formula, system, method, remark, activation energy for reaction out of the adsorbed state from the Arrhenius equation at 250 °C [eV], "log10 of the surface reaction rate constant relative to the adsorbed state, k in s⁻¹, T = 250 °C", "log kb (base 10, backward reaction, s⁻¹) at 250 °C", log10 of the reaction probability at 250 °C
a-SiO₂ (4.1 OH/nm²), "reaction O-H* + Hf(OiPr)4 → O-Hf(OiPr)3* + iPrOH (Hf(OiPr)4 = tetraisopropoxohafnium) at a full inhibitor layer of bis(dimethylamino)dimethylsilane (bound by SiMe2(NMe2)2 + H* → SiC4H12N* + C2H7N; 2.1 per nm²), A = 1.45 nm², P = 10 Pa", transition-state theory on ωB97M-V//r²SCAN+rVV10, not checked against measurements; an unconfirmed saddle; one patch of a glass that a learned potential made; the slab has a lower form; with estimated vibrations, 0.75, 5.9, 5.4, -4.6